HSE06 on r2SCAN geometries predicts that an O atom (bonded to 1 In, 1 Ga and 1 Zn; 3.18 Å from the defect) at an O vacancy holding two H (charge 0; as two H on metals; the missing O was bonded to 2 In and 1 Ga; nearest metals Ga at 1.9 Å, In at 2.3 Å, In at 2.3 Å, In at 3.5 Å and Zn at 4.0 Å) in low-density amorphous structure of InGaZnO4 at 4.75 grams per cubic centimetre (remark: such values missed their lab check; a learned potential made the glass; the sign means little, as η is near 1) has a ¹⁷O quadrupolar coupling constant C_Q of -4.31 MHz.